Calculated properties

Within ωB97X-D3(BJ), the transition state of the gas-phase protolysis Al(CH3)(NH2)Cl + NH3 → Al(NH2)2Cl + CH4 (singlet path) is found to have a r(H–C) for the bond being formed of 1.42 Å and a Mayer bond order between the bond-forming H and C atoms of 0.43. The reaction C=C + HBr → C(Br)-CH of one molecule with one C=C bond in amorphous hydrogenated carbon (a-C:H) containing 36 at.% hydrogen (C₉₆H₅₄ model) (typical C=C site, d = 1.32 Å, attacked C bonded to 3 C, opposite C bonded to 3 C at 116° and 126° to the C=C bond) was studied in r2SCAN on r2SCAN+rVV10 geometries (remark: barely checked against measurements; the glass is a bond-switching model; probably about 0.2 eV too low, to judge by coupled cluster on molecules), where its TS energy (relative to the isolated molecule and bare glass) equals 2.29 eV. Within r2SCAN on HSE06 geometries, the complex formed by substitutional Ge on the Si site and substitutional S on the O site in alpha-quartz silicon dioxide (P3₂21) (charge -1, spin 1/2, about C1 symmetry, nucleus: O with 2 Si at 1.61 Å, 3.42 Å from the atom with the most spin) (remark: a lower, rearranged state exists) is found to have an eQV_zz/h at the ¹⁷O nucleus of -5.25 MHz and a Voronoi spin population of the atom of 0.016 electrons. Within r2SCAN+rVV10 on rev-vdW-DF2 geometries, an ordered monolayer of the phosphonic acid C12H27O3P (R-PO(OH)2 → RPO3H* + H*, R = dodecyl, H* on a surface anion) on bare RuO2(110) (5.1 molecules per nm², 2 per cell) (remark: not checked against measurements; r2SCAN+rVV10's magnetism here may be an artefact) is found to have a work function of the bare surface of 5.60 eV. a Pca2_1 Hf₀.₅Zr₀.₅O₂(111) ferroelectric capacitor with Pt(111) electrodes under short-circuit boundary conditions (6 cation planes thick, ordered alloy, fcc Pt strained to fit the film, abrupt single-domain model, polarization counted from cubic fluorite, with 1/2 O removed for each outermost cation at its top interface, polarized away from the top interface) was studied in RPBE on r2SCAN+rVV10 geometries (remark: not checked against measurements), where its out-of-plane electric field in the film (negative when opposite to the polarization) equals 1.4 MV/cm. A Ta atom (in F4Ta; bonded to 4 F, and to Si of the surface) of reacted TaF5 (split into F4Ta (on Si) and F (on Si)) on bare NiSi(010), in the setting Pnma, whose b is the shortest axis (coverage 0.89 per nm²) was studied in RPBE ΔSCF on r2SCAN+rVV10 geometries (remark: its lab check passed, but had no case like this; the thin slab distorts; the surface is metastable, as it has a lower form; its calibration, in a metal, may not carry over; other products may be lower; less sure for a transition metal in a compound), where its Ta 4f7/2 BE (vs. E_F, one-point calibration to experiment) equals 25.15 eV. a bilayer of SnSSe (Se-Sn-S from the bottom) on GaSe in AbbA CaB stacking (sites lettered from the bottom, anions in capitals, strained to a common lattice) was studied in rev-vdW-DF2 (remark: not checked against measurements), where its electrostatic potential of the top vacuum region relative to the bottom one equals -360.5 mV, its rigid-layer shear mode frequency equals 14.4 cm⁻¹ and its rigid-layer compressional mode frequency equals 26.0 cm⁻¹. Within r2SCAN+rVV10, the band of the O-H stretch of OH bonded to two Hf (one mode per cell) at the reacting site after the step O-H* + RuCp2 → O-Ru(C5H5)* + CpH on hydroxylated (-111)-oriented monoclinic HfO₂ surface with 2.3 × 10¹⁴ terminal and 2.3 × 10¹⁴ bridging OH per cm² (1.3 nm² surface cell) (remark: not checked against measurements; the product may have lower forms) is found to have an IR intensity per cell from the dynamic dipole normal to the surface of 2.7 km/mol.